| crystal | system | functional | remark | result |
|---|---|---|---|---|
| Si$_4$O$_5$N$_2$ with an amorphous structure | one Kr atom, at one supercell's bottleneck, ringed by 8 Si, 4 N and 4 O atoms and centred 1.77 Å from the nearest atom of the empty host, with a closest Kr–O contact of 2.53 Å | rev-vdW-DF2 on r2SCAN+rVV10 geometries | not checked against measurements; a learned potential made the glass | barrier to permeation (highest point of the easiest path through the glass, relative to the free gas) 3.97 eV; barrier to diffusion (highest point of the easiest path through the glass, relative to the lowest site) 3.70 eV |
| Al$_2$O$_3$ with an amorphous structure | one Ar atom, bottleneck site of one supercell, within a ring formed by 6 Al and 6 O atoms, centred 0.88 Å from the closest atom of the undistorted network, shortest contact Ar···Al = 2.22 Å | rev-vdW-DF2 on r2SCAN+rVV10 geometries | not checked against measurements; a learned potential made the glass; bonds of the glass change; a lower path may be missing | barrier to permeation (highest point of the easiest path through the glass, relative to the free gas) 5.44 eV; barrier to diffusion (highest point of the easiest path through the glass, relative to the lowest site) 4.60 eV |
| hybrid organosilica glass (SiCOH) with CH$_2$ substituted for one in four bridging oxygens (simulation cell Si$_{32}$C$_{16}$O$_{48}$H$_{32}$) | one N2 molecule, bottleneck in one cell, ring of 9 Si + 3 C + 6 O, center 0.67 Å from the closest atom of the pristine glass, closest contact d(N–H) = 2.25 Å | r2SCAN on r2SCAN+rVV10 geometries | not checked against measurements; the glass is a bond-switching model | barrier to permeation (highest point of the easiest path through the glass, relative to the free gas) 1.30 eV; barrier to diffusion (highest point of the easiest path through the glass, relative to the lowest site) 1.36 eV |
| amorphous fluorinated silicon oxide (SiOF) with 7 at.% fluorine (simulation cell Si$_{36}$F$_8$O$_{68}$) | one Xe atom, closest guest–host pair Xe···O at 2.99 Å, in one cell's bottleneck, bounded by a ring of 11 Si plus 11 O and centred 2.09 Å from the nearest atom of the glass without the guest | PBE0-D3(BJ) on r2SCAN+rVV10 geometries | not checked against measurements; the glass is a bond-switching model | barrier to permeation (highest point of the easiest path through the glass, relative to the free gas) 1.47 eV; barrier to diffusion (highest point of the easiest path through the glass, relative to the lowest site) 1.69 eV |
| a-SiO$_2$ (normal density, bond-switching model) | one NH3 molecule | PBE0-D3(BJ) on r2SCAN+rVV10 geometries | not checked against measurements; the glass is a bond-switching model; in some cells a lower path may be missing | barrier to permeation (highest point of the easiest path through the glass, relative to the free gas, median over 5 cells) 0.42 eV; barrier to diffusion (highest point of the easiest path through the glass, relative to the lowest site, median over 5 cells) 1.08 eV |
| organosilicate glass (SiCOH) with CH3/Si = 1/3 (Si$_{30}$C$_{10}$O$_{55}$H$_{30}$ model) | one N2 molecule, diffusion bottleneck in a single cell, its center 1.79 Å from the closest atom of the guest-free glass, closest contact d(N–H) = 2.48 Å | PBE0-D3(BJ) on r2SCAN+rVV10 geometries | not checked against measurements; the glass is a bond-switching model; what the saddle joins is unconfirmed; the top is approximate, as no saddle converged | barrier to permeation (highest point of the easiest path through the glass, relative to the free gas) 0.03 eV; barrier to diffusion (highest point of the easiest path through the glass, relative to the lowest site) 0.26 eV |
| porous organosilicate glass (SiCOH) with a CH3:Si ratio of 2:3 (Si$_{27}$C$_{18}$O$_{45}$H$_{54}$ model) | one N2 molecule, diffusion bottleneck in a single cell, its center 2.82 Å from the closest atom of the guest-free glass, closest contact d(N–H) = 2.87 Å | rev-vdW-DF2 on r2SCAN+rVV10 geometries | not checked against measurements; the glass is a bond-switching model; a lower path may be missing; the top is approximate, as no saddle converged | barrier to permeation (highest point of the easiest path through the glass, relative to the free gas) -0.11 eV; barrier to diffusion (highest point of the easiest path through the glass, relative to the lowest site) 0.09 eV |
| hydrogenated amorphous carbon (a-C:H) with 36% H (modelled as C96H54) | one Ne atom, at one cell's bottleneck, in a ring of 21 C atoms, centred 1.44 Å from the nearest atom of the undisturbed glass, closest contact Ne to H 1.91 Å | r2SCAN on r2SCAN+rVV10 geometries | not checked against measurements; the glass is a bond-switching model | barrier to permeation (highest point of the easiest path through the glass, relative to the free gas) 0.79 eV; barrier to diffusion (highest point of the easiest path through the glass, relative to the lowest site) 0.84 eV |
| hydrogenated amorphous silicon-carbon alloy (a-SiC:H) with 42 at.% H (model composition Si$_{40}$C$_{44}$H$_{60}$) | one CO molecule, passing through one cell's bottleneck ring (12 Si, 12 C), centered 1.31 Å from the nearest glass atom before insertion, nearest contact C···H = 2.06 Å | rev-vdW-DF2 on r2SCAN+rVV10 geometries | not checked against measurements; the glass is a bond-switching model; for the intact gas, which may also react with the glass | barrier to permeation (highest point of the easiest path through the glass, relative to the free gas) 1.96 eV; barrier to diffusion (highest point of the easiest path through the glass, relative to the lowest site) 1.61 eV |
| amorphous silicon oxycarbide with 9% C and no H (modelled as Si42C10O64) | one HCl molecule | PBE0-D3(BJ) on r2SCAN+rVV10 geometries | not checked against measurements; the glass is a bond-switching model; for the intact gas, which may also react with the glass; in some cells the top is approximate, as no saddle converged | barrier to permeation (highest point of the easiest path through the glass, relative to the free gas, median over 5 cells) 0.63 eV; barrier to diffusion (highest point of the easiest path through the glass, relative to the lowest site, median over 5 cells) 1.12 eV |
| SiO$_2$ glass with six Si atoms per OH group (represented by Si$_{36}$O$_{75}$H$_6$) | one CO molecule, diffusion bottleneck in a single cell, its center 2.33 Å from the closest atom of the guest-free glass, closest contact d(C–O) = 2.58 Å | r2SCAN on r2SCAN+rVV10 geometries | not checked against measurements; the glass is a bond-switching model; what the saddle joins is unconfirmed | barrier to permeation (highest point of the easiest path through the glass, relative to the free gas) 0.55 eV; barrier to diffusion (highest point of the easiest path through the glass, relative to the lowest site) 0.67 eV |
| Si$_{28}$B$_6$P$_4$O$_{75}$ model of BPSG with three B and two P for every 14 Si | one Ne atom, one cell's bottleneck, ring composition 7 Si, 1 B, 3 P, 11 O, center 2.42 Å from the nearest unperturbed host atom, shortest guest–host distance 2.53 Å (Ne–O) | rev-vdW-DF2 on r2SCAN+rVV10 geometries | not checked against measurements; the glass is a bond-switching model | barrier to permeation (highest point of the easiest path through the glass, relative to the free gas) 0.25 eV; barrier to diffusion (highest point of the easiest path through the glass, relative to the lowest site) 0.33 eV |
| x = 1.5 composition of a-SiOₓ modeled by Si$_{44}$O$_{66}$ | one H2 molecule, closest guest–host pair H···O at 2.36 Å, in one cell's bottleneck, bounded by a ring of 7 Si plus 7 O and centred 2.29 Å from the nearest atom of the glass without the guest | PBE0-D3(BJ) on r2SCAN+rVV10 geometries | not checked against measurements; the glass is a bond-switching model | barrier to permeation (highest point of the easiest path through the glass, relative to the free gas) 0.28 eV; barrier to diffusion (highest point of the easiest path through the glass, relative to the lowest site) 0.44 eV |
| hydrogenated amorphous SiCN with 21 atomic percent hydrogen (simulated as Si$_{46}$N$_{32}$C$_{26}$H$_{28}$) | one Kr atom, bottleneck in one cell, ring of 6 Si + 3 C + 3 N, center 0.7 Å from the closest atom of the pristine glass, closest contact d(Kr–H) = 2.34 Å | r2SCAN on r2SCAN+rVV10 geometries | not checked against measurements; the glass is a bond-switching model; bonds of the glass change | barrier to permeation (highest point of the easiest path through the glass, relative to the free gas) 5.51 eV |
| HfO$_2$ with an amorphous structure | one Ne atom, closest guest–host pair Ne···O at 2.18 Å, in one cell's bottleneck, bounded by a ring of 5 Hf plus 5 O and centred 0.82 Å from the nearest atom of the glass without the guest | rev-vdW-DF2 on r2SCAN+rVV10 geometries | not checked against measurements; a learned potential made the glass; bonds of the glass change | barrier to permeation (highest point of the easiest path through the glass, relative to the free gas) 2.30 eV; barrier to diffusion (highest point of the easiest path through the glass, relative to the lowest site) 1.79 eV |
| amorphous SiOCN with 11% H (modelled as Si40O40N18C10H14) | one HCl molecule | rev-vdW-DF2 on r2SCAN+rVV10 geometries | not checked against measurements; the glass is a bond-switching model; for the intact gas, which may also react with the glass | barrier to permeation (highest point of the easiest path through the glass, relative to the free gas, median over 5 cells) 1.15 eV; barrier to diffusion (highest point of the easiest path through the glass, relative to the lowest site, median over 5 cells) 1.71 eV |